compound	symmetry	case	theory	substitution energy [eV]
Ge2PtRh	Pmn2_1, no. 31	ruthenium-on-rhodium substitution, 1-in-8 replacement	HSE06	0.77